Computed values

With PBE0-D3(BJ)/SMD//B3LYP-D4, we obtain for the aqueous cleavage of the Si-N bond of Si(OH)2-NH in the ring Si(OH)2NH(SiH2NH)2 (a cluster model of silicon nitride) by water (direct mechanism in pure water, no adduct, 3 extra explicit H2O) (remark: this method missed its lab check) a Gibbs energy of the reactant complex relative to the separated reactants (25 °C) of 6.9 kJ/mol, a Gibbs energy of the transition state relative to the separated reactants (Si-O forms, Si-N breaks and 3 H transfers, 25 °C) of 93.2 kJ/mol and a Gibbs energy of the product complex relative to the separated reactants (25 °C) of -26.7 kJ/mol.
Calculations on the aqueous cleavage of the Ga-N bond of [Ga(OH)3-NH2]⁻ (a cluster model of GaN in an alkali) by F⁻ (3 additional explicit water molecules, 1 M etchant, pathway in which the metal first binds the incoming group) with ωB97M-V/C-PCM//B3LYP-D4 (remark: this method missed its lab check; continuum solvation is poor at so high a charge; includes the metal's uptake of water; the metal may hold too few waters) yield a Gibbs energy of the reactant complex relative to the separated reactants (25 °C) of 11.9 kJ/mol, a Gibbs energy of the first transition state relative to the separated reactants (Ga-F forms, 25 °C) of 50.1 kJ/mol, a Gibbs energy of the intermediate relative to the separated reactants (with the bond whole and a new group other than water on the metal, 25 °C) of 27.0 kJ/mol, a Gibbs energy of the second transition state relative to the separated reactants (Ga-N breaks, 25 °C) of 36.3 kJ/mol and a Gibbs energy of the product complex relative to the separated reactants (25 °C) of 17.9 kJ/mol.
Calculations on the aqueous-phase scission of the Si-C linkage by HF2⁻ in the SiF3-CH3 cluster representing an organosilicate low-κ dielectric (extra explicit waters: 6, etchant: 1 M, mechanism: associative) with r²SCAN-D4/SMD//B3LYP-D4 (remark: this method missed its lab check) yield a Gibbs energy of the reactant complex relative to the separated reactants (25 °C) of 31.0 kJ/mol, a Gibbs energy of the first intermediate relative to the separated reactants (adduct, 25 °C) of 5.8 kJ/mol, a Gibbs energy of the second transition state relative to the separated reactants (Si-F forms and H transfer, 25 °C) of 29.8 kJ/mol, a Gibbs energy of the second intermediate relative to the separated reactants (adduct, 25 °C) of 19.3 kJ/mol, a Gibbs energy of the third transition state relative to the separated reactants (Si-C breaks and H transfer, 25 °C) of 99.2 kJ/mol and a Gibbs energy of the product complex relative to the separated reactants (25 °C) of -90.9 kJ/mol.
Calculations on the aqueous cleavage of the Si-H bond of Si(OSiH3)3-H (a cluster model of silicon's native oxide) by HO2⁻ (keeping its O-O bond) (extra explicit waters: 3, etchant: 1 M, mechanism: associative) with PBE0-D3(BJ)/SMD//B3LYP-D4 (remark: this method missed its lab check) yield a Gibbs energy of the reactant complex relative to the separated reactants (25 °C) of 29.1 kJ/mol, a Gibbs energy of the first transition state relative to the separated reactants (Si-O forms, 25 °C) of 44.0 kJ/mol, a Gibbs energy of the intermediate relative to the separated reactants (adduct, 25 °C) of 6.7 kJ/mol, a Gibbs energy of the second transition state relative to the separated reactants (Si-H breaks and H transfer, 25 °C) of 45.2 kJ/mol and a Gibbs energy of the product complex relative to the separated reactants (25 °C) of -57.8 kJ/mol.
With PBE0-D3(BJ)/SMD//B3LYP-D4, we obtain for the aqueous cleavage of the Ge-O bond of GeCl(OH)2-OGeH3 (a cluster model of GeO2) by F⁻ (3 further explicit waters, etchant at 1 mol/L, associative path) (remark: this method missed its lab check) a Gibbs energy of the reactant complex relative to the separated reactants (25 °C) of 13.3 kJ/mol, a Gibbs energy of the first transition state relative to the separated reactants (Ge-F forms, 25 °C) of 27.5 kJ/mol, a Gibbs energy of the first intermediate relative to the separated reactants (adduct, 25 °C) of -3.7 kJ/mol, a Gibbs energy of the second transition state relative to the separated reactants (Ge-O forms, 25 °C) of 40.4 kJ/mol, a Gibbs energy of the second intermediate relative to the separated reactants (adduct, 25 °C) of 29.7 kJ/mol and a Gibbs energy of the third transition state relative to the separated reactants (2 H transfers, 25 °C) of 57.0 kJ/mol.
With ωB97M-V/C-PCM//B3LYP-D4, we obtain for splitting of Si(CH3)3–OH (a cluster mimicking low-k organosilica) at the Si–O bond by HF and H3O⁺ acting together in water (3 additional explicit water molecules, 1 M preassociated etchant, direct pathway without adduct formation) (remark: this method missed its lab check) a Gibbs energy of the reactant complex relative to the separated reactants (25 °C) of 24.1 kJ/mol, a Gibbs energy of the transition state relative to the separated reactants (Si-F forms, Si-O breaks and 3 H transfers, 25 °C) of 53.6 kJ/mol and a Gibbs energy of the product complex relative to the separated reactants (25 °C) of -9.5 kJ/mol.
With ωB97M-V/C-PCM//B3LYP-D4, we obtain for the aqueous-phase reaction of OH⁻ with GeH(GeH3)F-GeH3 (Ge cluster model) that breaks the Ge-Ge bond (extra explicit waters: 3, etchant: 1 M, mechanism: associative) (remark: this method missed its lab check) a Gibbs energy of the reactant complex relative to the separated reactants (25 °C) of 21.9 kJ/mol, a Gibbs energy of the first intermediate relative to the separated reactants (adduct, 25 °C) of -15.0 kJ/mol, a Gibbs energy of the second intermediate relative to the separated reactants (with the bond broken and a new group on the center, 25 °C) of 49.4 kJ/mol, a Gibbs energy of the third transition state relative to the separated reactants (H transfer, 25 °C) of 71.6 kJ/mol and a Gibbs energy of the product complex relative to the separated reactants (25 °C) of -14.7 kJ/mol.
Calculations on aqueous Zr–N bond cleavage by H2O in ZrF3-NHZr(OH)3 (oxidized Zr nitride surface cluster) (pure-water hydrolysis, 3 explicit water molecules added) with PBE0-D3(BJ)/SMD//B3LYP-D4 (remark: this method missed its lab check; includes the metal's uptake of water; the metal may hold too few waters; forms with a further bridge, which can be much lower, were left out) yield a Gibbs energy of the reactant complex relative to the separated reactants (25 °C) of -147.0 kJ/mol, a Gibbs energy of the transition state relative to the separated reactants (Zr-N breaks, 25 °C) of -85.0 kJ/mol and a Gibbs energy of the product complex relative to the separated reactants (25 °C) of -192.3 kJ/mol.
Calculations on the aqueous cleavage of the Si-O bond of SiF3-OGe(OH)3 (a cluster model of SiGe's oxide) by F⁻ (3 further explicit waters, etchant at 1 mol/L, associative path) with LC-ωPBE-D3(BJ)/SMD//B3LYP-D4 (remark: this method missed its lab check) yield a Gibbs energy of the reactant complex relative to the separated reactants (25 °C) of 18.3 kJ/mol, a Gibbs energy of the first intermediate relative to the separated reactants (adduct, 25 °C) of -34.3 kJ/mol, a Gibbs energy of the second transition state relative to the separated reactants (Si-O forms, 25 °C) of -11.8 kJ/mol, a Gibbs energy of the second intermediate relative to the separated reactants (adduct, 25 °C) of -21.9 kJ/mol, a Gibbs energy of the third transition state relative to the separated reactants (3 H transfers, 25 °C) of 1.4 kJ/mol and a Gibbs energy of the third intermediate relative to the separated reactants (adduct, 25 °C) of -5.3 kJ/mol.
With LC-ωPBE-D3(BJ)/SMD//B3LYP-D4, we obtain for the wet-etch step in which HF in water breaks the Y-O bond of the Y2O3 cluster model Y(OH)F(H2O)-OY(OH)2(H2O) (3 additional explicit water molecules, 1 M etchant, pathway in which the metal first binds the incoming group) (remark: this method missed its lab check; includes the metal's uptake of water; the metal may hold too few waters; forms with a further bridge, which can be much lower, were left out) a Gibbs energy of the reactant complex relative to the separated reactants (25 °C) of -99.6 kJ/mol, a Gibbs energy of the first transition state relative to the separated reactants (Y-F forms, 25 °C) of -62.8 kJ/mol, a Gibbs energy of the first intermediate relative to the separated reactants (with the bond whole and a new group other than water on the metal, 25 °C) of -120.2 kJ/mol, a Gibbs energy of the second intermediate relative to the separated reactants (with the bond whole and a new group other than water on the metal, 25 °C) of -80.1 kJ/mol, a Gibbs energy of the third transition state relative to the separated reactants (Y-O breaks, 25 °C) of -79.0 kJ/mol and a Gibbs energy of the product complex relative to the separated reactants (25 °C) of -89.3 kJ/mol.
With ωB97M-V/C-PCM//B3LYP-D4, we obtain for Si–N bond cleavage by aqueous HF2⁻ in the silicon nitride cluster model Si(NH2)2F-NHSiH3 (no further explicit waters, etchant at 1 mol/L, associative path) (remark: this method missed its lab check; with so few waters the separated reactants lie too high, so the etchant seems too reactive) a Gibbs energy of the reactant complex relative to the separated reactants (25 °C) of 13.6 kJ/mol, a Gibbs energy of the first transition state relative to the separated reactants (Si-F forms, 25 °C) of 31.4 kJ/mol, a Gibbs energy of the first intermediate relative to the separated reactants (adduct, 25 °C) of 6.7 kJ/mol, a Gibbs energy of the second transition state relative to the separated reactants (H transfer, 25 °C) of 34.6 kJ/mol, a Gibbs energy of the second intermediate relative to the separated reactants (adduct, 25 °C) of 17.8 kJ/mol and a Gibbs energy of the third transition state relative to the separated reactants (Si-N breaks, 25 °C) of 31.0 kJ/mol.
With r²SCAN-D4/SMD//B3LYP-D4, we obtain for the aqueous cleavage of the Si-H bond of Si(OH)-H on an edge of a ten-atom cage cut from silicon and capped with H, as on a (100) face (a cluster model of silicon) by HF2⁻ (extra explicit waters: 3, etchant: 1 M, mechanism: associative) (remark: this method missed its lab check) a Gibbs energy of the reactant complex relative to the separated reactants (25 °C) of 12.7 kJ/mol, a Gibbs energy of the first transition state relative to the separated reactants (Si-F forms and 2 H transfers, 25 °C) of 44.7 kJ/mol, a Gibbs energy of the intermediate relative to the separated reactants (adduct, 25 °C) of 40.8 kJ/mol, a Gibbs energy of the second transition state relative to the separated reactants (Si-H breaks and 2 H transfers, 25 °C) of 59.2 kJ/mol and a Gibbs energy of the product complex relative to the separated reactants (25 °C) of -70.4 kJ/mol.
Calculations on the aqueous cleavage of the Si-O bond of Si(OH)3-OB(OH)2 (a cluster model of borosilicate glass) by F⁻ (3 further explicit waters, etchant at 1 mol/L, associative path) with PBE0-D3(BJ)/SMD//B3LYP-D4 (remark: this method missed its lab check) yield a Gibbs energy of the reactant complex relative to the separated reactants (25 °C) of 2.1 kJ/mol, a Gibbs energy of the first transition state relative to the separated reactants (Si-F forms, 25 °C) of 36.3 kJ/mol, a Gibbs energy of the intermediate relative to the separated reactants (adduct, 25 °C) of 13.3 kJ/mol, a Gibbs energy of the second transition state relative to the separated reactants (Si-O breaks, 25 °C) of 47.4 kJ/mol and a Gibbs energy of the product complex relative to the separated reactants (25 °C) of 8.0 kJ/mol.
With LC-ωPBE-D3(BJ)/SMD//B3LYP-D4, we obtain for the aqueous cleavage of the Si-N bond of SiH(NH2)2-NHSiH3 (a cluster model of hydrogen-rich nitride or polysilazane) by acid hydrolysis with H3O⁺ (3 further explicit waters, etchant at 1 mol/L, associative path) (remark: this method missed its lab check) a Gibbs energy of the reactant complex relative to the separated reactants (25 °C) of -15.4 kJ/mol, a Gibbs energy of the first transition state relative to the separated reactants (Si-O forms, 25 °C) of -1.1 kJ/mol, a Gibbs energy of the first intermediate relative to the separated reactants (adduct, 25 °C) of -26.6 kJ/mol, a Gibbs energy of the second intermediate relative to the separated reactants (adduct, 25 °C) of -0.4 kJ/mol, a Gibbs energy of the third intermediate relative to the separated reactants (adduct, 25 °C) of -73.2 kJ/mol and a Gibbs energy of the fourth transition state relative to the separated reactants (Si-O forms, 25 °C) of -32.6 kJ/mol.
Calculations on the aqueous cleavage of the Si-F bond of Si(OSiH3)3-F (a cluster model of fluorinated SiO2) by water (3 additional explicit water molecules, pure water, associative mechanism) with LC-ωPBE-D3(BJ)/SMD//B3LYP-D4 (remark: this method missed its lab check) yield a Gibbs energy of the reactant complex relative to the separated reactants (25 °C) of 22.2 kJ/mol, a Gibbs energy of the first transition state relative to the separated reactants (Si-O forms, 25 °C) of 48.0 kJ/mol, a Gibbs energy of the first intermediate relative to the separated reactants (adduct, 25 °C) of 43.0 kJ/mol, a Gibbs energy of the second transition state relative to the separated reactants (3 H transfers, 25 °C) of 56.3 kJ/mol, a Gibbs energy of the second intermediate relative to the separated reactants (adduct, 25 °C) of 47.7 kJ/mol and a Gibbs energy of the third intermediate relative to the separated reactants (adduct, 25 °C) of 60.0 kJ/mol.
With ωB97M-V/C-PCM//B3LYP-D4, we obtain for the wet-etch step in which aqueous H2F3⁻ breaks the Si-O bond of the SiO2 cluster model Si(OSiH3)3-OH (extra explicit waters: 3, etchant: 1 M, mechanism: associative) (remark: this method missed its lab check) a Gibbs energy of the reactant complex relative to the separated reactants (25 °C) of 33.2 kJ/mol, a Gibbs energy of the first transition state relative to the separated reactants (Si-F forms and H transfer, 25 °C) of 59.0 kJ/mol, a Gibbs energy of the intermediate relative to the separated reactants (adduct, 25 °C) of 32.7 kJ/mol, a Gibbs energy of the second transition state relative to the separated reactants (Si-O breaks, 25 °C) of 39.9 kJ/mol and a Gibbs energy of the product complex relative to the separated reactants (25 °C) of 8.7 kJ/mol.
With PBE0-D3(BJ)/SMD//B3LYP-D4, we obtain for the aqueous cleavage of the Si-N bond of Si(OH)3-N(CH3)2 (a cluster model of SiCN) by F⁻ (3 further explicit waters, etchant at 1 mol/L, associative path) (remark: this method missed its lab check) a Gibbs energy of the reactant complex relative to the separated reactants (25 °C) of 15.4 kJ/mol, a Gibbs energy of the first transition state relative to the separated reactants (Si-F forms, 25 °C) of 54.4 kJ/mol, a Gibbs energy of the intermediate relative to the separated reactants (adduct, 25 °C) of 8.4 kJ/mol, a Gibbs energy of the second transition state relative to the separated reactants (Si-N breaks, 25 °C) of 10.8 kJ/mol and a Gibbs energy of the product complex relative to the separated reactants (25 °C) of -20.9 kJ/mol.
With ωB97M-V/SMD//B3LYP-D4, we obtain for Ge cluster model Ge(GeH3)(OH)2-GeH3 undergoing Ge-Ge oxidation by ClO⁻ in water (3 additional explicit water molecules, 1 M etchant, stepwise oxidation) (remark: this method missed its lab check) a Gibbs energy of the reactant complex relative to the separated reactants (25 °C) of 22.4 kJ/mol, a Gibbs energy of the first transition state relative to the separated reactants (Ge-O forms, 25 °C) of 39.4 kJ/mol, a Gibbs energy of the intermediate relative to the separated reactants (adduct, 25 °C) of 35.9 kJ/mol, a Gibbs energy of the second transition state relative to the separated reactants (Ge-O forms, Ge-Ge breaks and O-Cl breaks, 25 °C) of 85.4 kJ/mol and a Gibbs energy of the product complex relative to the separated reactants (25 °C) of -344.8 kJ/mol.
With LC-ωPBE-D3(BJ)/SMD//B3LYP-D4, we obtain for the aqueous cleavage of the Si-Ge bond of SiH(SiH3)2-GeH3 (a cluster model of SiGe) by water (3 further explicit waters, in pure water, direct path with no adduct) (remark: this method missed its lab check) a Gibbs energy of the reactant complex relative to the separated reactants (25 °C) of 22.6 kJ/mol, a Gibbs energy of the first transition state relative to the separated reactants (Si-O forms and Si-Ge breaks, 25 °C) of 147.4 kJ/mol, a Gibbs energy of the first intermediate relative to the separated reactants (with the bond broken and a new group on the center, 25 °C) of 149.7 kJ/mol, a Gibbs energy of the second intermediate relative to the separated reactants (with the bond broken and a new group on the center, 25 °C) of 127.3 kJ/mol, a Gibbs energy of the third transition state relative to the separated reactants (2 H transfers, 25 °C) of 122.4 kJ/mol and a Gibbs energy of the product complex relative to the separated reactants (25 °C) of -13.3 kJ/mol.
With ωB97M-V/C-PCM//B3LYP-D4, we obtain for the aqueous cleavage of the Ge-Sn bond of GeH2(OH)-SnH3 (a cluster model of GeSn) by F⁻ (3 further explicit waters, etchant at 1 mol/L, direct path with no adduct) (remark: this method missed its lab check) a Gibbs energy of the reactant complex relative to the separated reactants (25 °C) of 28.2 kJ/mol, a Gibbs energy of the first transition state relative to the separated reactants (Ge-F forms and Ge-Sn breaks, 25 °C) of 92.4 kJ/mol, a Gibbs energy of the intermediate relative to the separated reactants (with the bond broken and a new group on the center, 25 °C) of 72.7 kJ/mol, a Gibbs energy of the second transition state relative to the separated reactants (Ge-O forms and H transfer, 25 °C) of 111.8 kJ/mol and a Gibbs energy of the product complex relative to the separated reactants (25 °C) of 35.4 kJ/mol.
With DLPNO-CCSD(T)/CBS//B3LYP-D4 plus ωB97M-V/SMD solvation, we obtain for the aqueous cleavage of the Ge-Si bond of GeH3-SiH3 (a cluster model of SiGe) by HF (3 further explicit waters, etchant at 1 mol/L, direct path with no adduct) (remark: this method missed its lab check) a Gibbs energy of the reactant complex relative to the separated reactants (25 °C) of 28.4 kJ/mol, a Gibbs energy of the transition state relative to the separated reactants (Ge-F forms, Ge-Si breaks and H transfer, 25 °C) of 186.8 kJ/mol and a Gibbs energy of the product complex relative to the separated reactants (25 °C) of 24.2 kJ/mol.
With ωB97M-V/C-PCM//B3LYP-D4, we obtain for Ge–Ge bond scission in Ge(GeH3)(OH)2-GeH3 (Ge cluster model) by aqueous OH⁻ in the presence of N(CH3)4⁺ (associative route in 1 M pre-associated etchant with 3 extra explicit solvent waters) (remark: this method missed its lab check) a Gibbs energy of the reactant complex relative to the separated reactants (25 °C) of -3.8 kJ/mol, a Gibbs energy of the first transition state relative to the separated reactants (Ge-O forms, 25 °C) of 28.6 kJ/mol, a Gibbs energy of the first intermediate relative to the separated reactants (adduct, 25 °C) of 5.5 kJ/mol, a Gibbs energy of the second transition state relative to the separated reactants (Ge-Ge breaks, 25 °C) of 32.3 kJ/mol, a Gibbs energy of the second intermediate relative to the separated reactants (with the bond broken and a new group on the center, 25 °C) of 16.0 kJ/mol and a Gibbs energy of the third transition state relative to the separated reactants (H transfer, 25 °C) of 44.8 kJ/mol.
Calculations on the aqueous cleavage of the Si-O bond of Si(OSiH3)F2-OSiH3 (a cluster model of SiO2) by HF2⁻ (3 further explicit waters, etchant at 1 mol/L, associative path) with PBE0-D3(BJ)/SMD//B3LYP-D4 (remark: this method missed its lab check) yield a Gibbs energy of the reactant complex relative to the separated reactants (25 °C) of 32.3 kJ/mol, a Gibbs energy of the first intermediate relative to the separated reactants (adduct, 25 °C) of 9.6 kJ/mol, a Gibbs energy of the second transition state relative to the separated reactants (Si-F forms and 3 H transfers, 25 °C) of 39.4 kJ/mol, a Gibbs energy of the second intermediate relative to the separated reactants (adduct, 25 °C) of 10.4 kJ/mol, a Gibbs energy of the third intermediate relative to the separated reactants (adduct, 25 °C) of 9.6 kJ/mol and a Gibbs energy of the third transition state relative to the separated reactants (Si-O breaks, 25 °C) of 18.9 kJ/mol.
Calculations on the aqueous cleavage of the B-O bond of B(OH)2-OSi(OH)3 (a cluster model of borosilicate glass) by HF with H3PO4 (associative route in 1 M pre-associated etchant with 3 extra explicit solvent waters) with ωB97M-V/C-PCM//B3LYP-D4 (remark: this method missed its lab check) yield a Gibbs energy of the reactant complex relative to the separated reactants (25 °C) of 30.7 kJ/mol, a Gibbs energy of the first transition state relative to the separated reactants (B-F forms, 25 °C) of 42.4 kJ/mol, a Gibbs energy of the first intermediate relative to the separated reactants (adduct, 25 °C) of 33.1 kJ/mol, a Gibbs energy of the second transition state relative to the separated reactants (H transfer, 25 °C) of 31.8 kJ/mol, a Gibbs energy of the second intermediate relative to the separated reactants (adduct, 25 °C) of 33.8 kJ/mol and a Gibbs energy of the third transition state relative to the separated reactants (B-O breaks, 25 °C) of 56.9 kJ/mol.
With ωB97M-V/C-PCM//B3LYP-D4, we obtain for aqueous Ge-Si scission with F⁻ as the etching species (GeF3-SiH3 cluster for SiGe) (extra explicit waters: 3, etchant: 1 M, mechanism: associative) (remark: this method missed its lab check) a Gibbs energy of the reactant complex relative to the separated reactants (25 °C) of 49.1 kJ/mol, a Gibbs energy of the first intermediate relative to the separated reactants (adduct, 25 °C) of -23.5 kJ/mol, a Gibbs energy of the second transition state relative to the separated reactants (Ge-O forms, 25 °C) of -19.1 kJ/mol, a Gibbs energy of the second intermediate relative to the separated reactants (adduct, 25 °C) of -16.9 kJ/mol, a Gibbs energy of the third transition state relative to the separated reactants (Ge-Si breaks and 2 H transfers, 25 °C) of 133.3 kJ/mol and a Gibbs energy of the product complex relative to the separated reactants (25 °C) of -50.7 kJ/mol.
With ωB97M-V/C-PCM//B3LYP-D4, we obtain for Si-O bond cleavage in SiH3-OH by HF2⁻ in aqueous solution (extra explicit waters: 3, etchant: 1 M, mechanism: associative) (remark: this method missed its lab check) a Gibbs energy of the reactant complex relative to the separated reactants (25 °C) of 17.6 kJ/mol, a Gibbs energy of the first transition state relative to the separated reactants (Si-F forms and 2 H transfers, 25 °C) of 57.3 kJ/mol, a Gibbs energy of the first intermediate relative to the separated reactants (adduct, 25 °C) of 22.3 kJ/mol, a Gibbs energy of the second transition state relative to the separated reactants (2 H transfers, 25 °C) of 38.4 kJ/mol, a Gibbs energy of the second intermediate relative to the separated reactants (adduct, 25 °C) of 14.5 kJ/mol and a Gibbs energy of the product complex relative to the separated reactants (25 °C) of -7.4 kJ/mol.
Calculations on water-induced Si–Si bond scission in the Si(OH)3-SiH3 cluster model of silicon in aqueous solution (1 further explicit water, in pure water, associative path) with DLPNO-CCSD(T)/CBS//B3LYP-D4 plus ωB97M-V/SMD solvation (remark: this method missed its lab check) yield a Gibbs energy of the reactant complex relative to the separated reactants (25 °C) of 13.9 kJ/mol, a Gibbs energy of the first intermediate relative to the separated reactants (adduct, 25 °C) of 71.6 kJ/mol, a Gibbs energy of the second transition state relative to the separated reactants (Si-Si breaks and H transfer, 25 °C) of 128.6 kJ/mol, a Gibbs energy of the second intermediate relative to the separated reactants (with the bond broken and a new group on the center, 25 °C) of 112.9 kJ/mol, a Gibbs energy of the third transition state relative to the separated reactants (2 H transfers, 25 °C) of 121.5 kJ/mol and a Gibbs energy of the product complex relative to the separated reactants (25 °C) of -93.7 kJ/mol.
Calculations on the aqueous cleavage of the Ge-Sn bond of Ge(OH)3-SnH3 (a cluster model of GeSn) by F⁻ (3 further explicit waters, etchant at 1 mol/L, associative path) with ωB97M-V/C-PCM//B3LYP-D4 (remark: this method missed its lab check) yield a Gibbs energy of the reactant complex relative to the separated reactants (25 °C) of 16.0 kJ/mol, a Gibbs energy of the first transition state relative to the separated reactants (Ge-F forms, 25 °C) of 26.3 kJ/mol, a Gibbs energy of the first intermediate relative to the separated reactants (adduct, 25 °C) of 15.5 kJ/mol, a Gibbs energy of the second transition state relative to the separated reactants (Ge-Sn breaks, 25 °C) of 73.4 kJ/mol, a Gibbs energy of the second intermediate relative to the separated reactants (with the bond broken and a new group on the center, 25 °C) of 66.4 kJ/mol and a Gibbs energy of the third transition state relative to the separated reactants (Ge-O forms, 25 °C) of 67.5 kJ/mol.
With ωB97M-V/SMD//B3LYP-D4, we obtain for the aqueous cleavage of the Si-C bond of SiF-CH2 at a corner of the cage Si4(CH2)6, whose other corners bear H (a cluster model of SiC) by acid hydrolysis with H3O⁺ (3 further explicit waters, etchant at 1 mol/L, direct path with no adduct) (remark: this method missed its lab check; probably too high, as the hydronium must stay beside the bond) a Gibbs energy of the reactant complex relative to the separated reactants (25 °C) of 35.1 kJ/mol, a Gibbs energy of the transition state relative to the separated reactants (Si-O forms, Si-C breaks and 4 H transfers, 25 °C) of 179.0 kJ/mol and a Gibbs energy of the product complex relative to the separated reactants (25 °C) of -29.0 kJ/mol.
With r²SCAN-D4/SMD//B3LYP-D4, we obtain for the attack of HF2⁻ on Si(OH)3-OTi(OH)3 (a cluster representing titanium silicate) that breaks the Si–O bond in water (extra explicit waters: 3, etchant: 1 M, mechanism: associative) (remark: this method missed its lab check; includes the metal's uptake of water; the metal may hold too few waters; forms with a further bridge, which can be much lower, were left out) a Gibbs energy of the reactant complex relative to the separated reactants (25 °C) of -17.7 kJ/mol, a Gibbs energy of the first transition state relative to the separated reactants (Si-F forms and H transfer, 25 °C) of 31.0 kJ/mol, a Gibbs energy of the intermediate relative to the separated reactants (adduct, 25 °C) of 8.4 kJ/mol, a Gibbs energy of the second transition state relative to the separated reactants (Si-O breaks, 25 °C) of 26.9 kJ/mol and a Gibbs energy of the product complex relative to the separated reactants (25 °C) of -9.0 kJ/mol.
Calculations on the aqueous cleavage of the Si-N bond of Si(NH2)3-NH2 (a cluster model of silicon nitride) by water (helped by acetic acid) (extra explicit waters: 3, etchant: 1 M, mechanism: associative) with r²SCAN-D4/SMD//B3LYP-D4 (remark: this method missed its lab check) yield a Gibbs energy of the reactant complex relative to the separated reactants (25 °C) of -10.4 kJ/mol, a Gibbs energy of the first transition state relative to the separated reactants (Si-O forms, 25 °C) of 13.6 kJ/mol, a Gibbs energy of the first intermediate relative to the separated reactants (adduct, 25 °C) of -19.9 kJ/mol, a Gibbs energy of the second intermediate relative to the separated reactants (adduct, 25 °C) of -23.8 kJ/mol, a Gibbs energy of the third intermediate relative to the separated reactants (adduct, 25 °C) of -28.6 kJ/mol and a Gibbs energy of the third transition state relative to the separated reactants (H transfer, 25 °C) of -24.5 kJ/mol.
Calculations on the aqueous cleavage of the Si-O bond of SiF3-OSO2OH (a cluster model of SiO2 in sulfuric acid) by acid hydrolysis with H3O⁺ (extra explicit waters: 3, etchant: 1 M, mechanism: associative) with ωB97M-V/SMD//B3LYP-D4 (remark: this method missed its lab check; probably too high, as the hydronium must stay beside the bond) yield a Gibbs energy of the reactant complex relative to the separated reactants (25 °C) of -6.4 kJ/mol, a Gibbs energy of the first transition state relative to the separated reactants (Si-O forms, 25 °C) of 15.1 kJ/mol, a Gibbs energy of the first intermediate relative to the separated reactants (adduct, 25 °C) of 11.9 kJ/mol, a Gibbs energy of the second intermediate relative to the separated reactants (adduct, 25 °C) of -9.8 kJ/mol, a Gibbs energy of the third transition state relative to the separated reactants (Si-O breaks and 2 H transfers, 25 °C) of 15.0 kJ/mol and a Gibbs energy of the third intermediate relative to the separated reactants (adduct, 25 °C) of 7.4 kJ/mol.